Simulation summary

- Ruddlesden-Popper Sr5Ti4O13 with 2 Sr replaced by Pb per 2 formula units, lowest arrangement found, stress-free, space group P-1, the ideal Ruddlesden-Popper cell's axes a ≤ b, single domain at 0 K and fixed strain: r2SCAN+rVV10 with PBEsol's Born charges and ε∞ (remark: this method missed its lab check; functionals disagree over twofold along one direction) static relative permittivity εr (lowest principal value) 106, principal static dielectric constant ε2 (ε1 ≤ ε2 ≤ ε3) 153, ε_static (largest eigenvalue) 377
- perovskite SrZrO3 supercell of 8 formula units with 1 Zr replaced by Sc and another 1 by Nb, lowest arrangement found, stress-free, space group P-1, pseudocubic axes a ≤ b ≤ c, single domain at 0 K and fixed strain: DFT-LDA (remark: the same calculation in r2SCAN+rVV10 missed its lab check) static relative permittivity εr (lowest principal value) 35.2, principal static dielectric constant ε2 (ε1 ≤ ε2 ≤ ε3) 35.8, ε_static (largest eigenvalue) 39.5
- perovskite SrZrO3 with 2 In substituting for Zr and 1 O vacancy per 8 formula units, lowest arrangement found, stress-free, space group Pm, pseudocubic axes a ≤ b ≤ c, single domain at 0 K and fixed strain: DFT (PBEsol) (remark: the same calculation in r2SCAN+rVV10 missed its lab check) static relative permittivity εr (lowest principal value) 25.5, principal static dielectric constant ε2 (ε1 ≤ ε2 ≤ ε3) 28.9, ε_static (largest eigenvalue) 33.7
- Mg-alloyed rock-salt BaO containing 2 Mg in place of Ba per 16 formula units, one quasi-random cell, stress-free, space group Cm, pseudocubic axes a ≤ b ≤ c, single domain at 0 K and fixed strain: DFT-LDA (remark: the same calculation in r2SCAN+rVV10 missed its lab check; the cell is polar, so this may be a frozen ferroelectric's response) static relative permittivity εr (lowest principal value) 29.6, principal static dielectric constant ε2 (ε1 ≤ ε2 ≤ ε3) 30.2, ε_static (largest eigenvalue) 32.3
- Zr-site-substituted BaZrO3 in the perovskite structure (2 Hf per 8 f.u.), one quasi-random cell, stress-free, space group Cmcm, pseudocubic axes a ≤ b ≤ c, single domain at 0 K and fixed strain: DFT (PBEsol) (remark: the same calculation in r2SCAN+rVV10 missed its lab check; its symmetry isn't settled) static relative permittivity εr (lowest principal value) 47.9, principal static dielectric constant ε2 (ε1 ≤ ε2 ≤ ε3) 52.5, ε_static (largest eigenvalue) 56.3
- rutile TiO2 codoped with 2 Ga_Ti and 1 W_Ti per 16 f.u., lowest arrangement found, stress-free, space group Fmm2, the ideal rutile cell's axes a ≤ b, single domain at 0 K and fixed strain: DFT (PBEsol) (remark: the same calculation in r2SCAN+rVV10 missed its lab check; a very soft mode makes the permittivity uncertain along one axis; functionals disagree over twofold along one direction; the cell is polar, so this may be a frozen ferroelectric's response; undoped rutile TiO2 comes out much too soft) static relative permittivity εr (lowest principal value) 366, principal static dielectric constant ε2 (ε1 ≤ ε2 ≤ ε3) 435, ε_static (largest eigenvalue) 900
- rock-salt SrO with 4 Ba for Sr in 16 formula units, one quasi-random cell, stress-free, space group P1, pseudocubic axes a ≤ b ≤ c, single domain at 0 K and fixed strain: r2SCAN+rVV10 with PBEsol's Born charges and ε∞ (remark: this method missed its lab check) static relative permittivity εr (lowest principal value) 23.5, principal static dielectric constant ε2 (ε1 ≤ ε2 ≤ ε3) 24.0, ε_static (largest eigenvalue) 26.2
- Ca-site-substituted CaTiO3 in the perovskite structure (1 Cd per 8 f.u.), stress-free, space group Pm, pseudocubic axes a ≤ b ≤ c, single domain at 0 K and fixed strain: DFT-LDA (remark: the same calculation in r2SCAN+rVV10 missed its lab check; the perovskite cell's tilts and polarity may come from its cation order; the cell is polar, so this may be a frozen ferroelectric's response; r2SCAN+rVV10 overestimates undoped CaTiO3's permittivity) static relative permittivity εr (lowest principal value) 117, principal static dielectric constant ε2 (ε1 ≤ ε2 ≤ ε3) 142, ε_static (largest eigenvalue) 159